- a-InGaZnO4 model prepared by cooling at 270 K/ps, In atom (bonded to 5 O; 3.97 Å from the defect) at an O vacancy (charge 0; the missing O was bonded to 1 In, 1 Ga and 1 Zn; nearest metals Zn at 1.3 Å, Ga at 2.0 Å, In at 2.4 Å, Ga at 3.2 Å and Ga at 3.5 Å): DFT-r2SCAN (remark: such values missed their lab check, which had only other elements; a learned potential made the glass) C_Q(¹¹⁵In) 299 MHz, electric field gradient asymmetry parameter 0.59